compound; space group; system; functional; substitution energy [eV]
Pd14VMg; P4/mmm, no. 123; Ag on the Pd site (Ag_{Pd}) (site 1 of 5), 1 in 28; MACE-MPA-0 (machine-learned potential); -0.04
Al2GaIn4As7; Cm, no. 8; Ge on the As site (Ge_{As}) (site 3 of 7), 1 in 21; GGA-PBEsol; 1.32